orthorhombic HgCd2SeS2 [#36] by r2SCAN, with the LDA for the positron -> positron bulk lifetime τb 249 ps
tetragonal CoGa2 [#123] by r2SCAN, with the LDA for the positron -> positron bulk lifetime τb 177 ps
baddeleyite-type TaON by r2SCAN, with the LDA for the positron -> positron bulk lifetime τb 142 ps
orthorhombic Er3Cu4Ge4 [#71] by r2SCAN, with the LDA for the positron -> positron bulk lifetime τb 145 ps